According to optB88-vdW, Cr4MnTi3 (Im-3m, No. 229) (remark: doubtful: it includes the strain energy of another functional's geometry) has a mixing enthalpy with respect to Im-3m Ti3Cr5 and Im-3m Ti3Mn5 of 36.40 meV/atom.